{"compound": "gas-phase dissociative electron attachment e⁻ + TaCl2(OMe) → TaCl2 + OCH3⁻", "method": "CCSD(T)//ωB97X-D3(BJ)", "remark": "not checked against measurements; a ground state's spin is unsure", "thermochemical threshold energy at 0 K [eV]": 3.59}
{"compound": "fcc Rh(111) with one adsorbed Ru atom per cell", "system": "100 Å² surface cell", "method": "r2SCAN + Boltzmann transport", "remark": "this method missed its lab check", "diffuseness 1 - p of electron scattering (share of drift momentum lost, 0 if specular)": 0.844, "added resistivity times thickness per surface of a thick film [μΩ cm nm]": 4.38, "diffuse-scattering cross-section per defect [Å²]": 21.1, "rise in resistivity times thickness over the clean surface's, scaled to one defect per nm² [μΩ cm nm]": 1.09}
{"compound": "amorphous indium zinc oxide with an atomic In:Zn ratio of 1:1", "system": "Zn atom (bonded to 4 O; 3.21 Å from the defect) at interstitial H (charge -1; as a hydroxyl; nearest metals In at 2.3 Å, In at 2.7 Å, Zn at 2.8 Å, In at 2.8 Å and Zn at 3.0 Å)", "method": "HSE06 on r2SCAN geometries", "remark": "such values missed their lab check; a learned potential made the glass; it may ionize in a larger cell; metals trap two of the electrons, and in HSE06 such forms are almost never as stable as charge +1; includes a lasting rearrangement of the glass", "quadrupole coupling C_Q of ⁶⁷Zn [MHz]": 13.9}
{"compound": "diamond cubic Si", "space_group": "Fd-3m", "system": "vanadium at an interstitial site, charge 0, spin 5/2, about Td symmetry, nucleus: Si with 4 Si at 2.31 to 2.41 Å and 1 V at 2.49 Å, 2.49 Å from the atom with the most spin, mean of 4 alike", "method": "DD-PBE0 on HSE06 geometries", "remark": "the ground state is unsure; the isotropic part lacks core polarization", "isotropic ²⁹Si hyperfine coupling a [MHz]": 4.83, "axial ²⁹Si hyperfine coupling b (A∥ = a + 2b) [MHz]": 1.06}
{"compound": "C_Si–H complex near the interface between SiO₂ and the polar faces of 4H-SiC", "system": "3.2 Å deep in 4H-SiC, interface 1, Si-face (0001) 4H-SiC/SiO₂", "method": "DFT (r2SCAN)", "remark": "one site in one model; shallow levels aren't counted; the passivant doesn't stay bonded at the defect", "stable charge with the Fermi level at the VBM of 4H-SiC [e]": 1, "stable charge with the Fermi level at the CBM of 4H-SiC [e]": -1}
{"compound": "an O vacancy in a stack of amorphous HfO2 between Ti3AlC(001) electrodes", "system": "7.4 Å from the electrode's outer plane at interface 2, in the amorphous HfO2, at a site bonded to 3 Hf, 7.2×10¹³ per cm²", "method": "hybrid DFT (HSE06)", "remark": "one site in one model; includes a false magnetism of the electrode; not checked against measurements", "formation energy at the electrode's Fermi level (against O2 molecules) [eV]": 6.11, "scavenging energy to move this site's O into the electrode (negative if favourable) (between the electrode's inner atoms) [eV]": 1.88, "scavenging energy to move this site's O into the electrode (negative if favourable) (in a vacancy of C that the electrode already has) [eV]": 0.53, "energy to move this site's O to the nearer interface (negative if favourable) [eV]": 0.82}
{"compound": "gas-phase reaction La(SMe)3 → La(SMe)2 + SMe", "method": "a collision-limit estimate on r2SCAN-D4//PBE0-D3(BJ)", "remark": "not checked against measurements", "log10 of an upper bound on the high-pressure rate constant in s⁻¹ (200 °C)": -21.1, "log10 of an upper bound on the high-pressure rate constant in s⁻¹ (300 °C)": -14.0, "log10 of an upper bound on the high-pressure rate constant in s⁻¹ (400 °C)": -9.0}
{"compound": "added hydrogen atom in amorphous MoN", "system": "in one cell, at the most stable site, with nearby atoms N 1.03, N 2.16, Mo 2.34 Å away, without zero-point energy", "method": "PBEsol on rescaled r2SCAN geometries", "remark": "not checked against measurements; a learned potential made the glass", "solution energy at the most stable site (per atom, from H2 gas) [eV]": -0.60}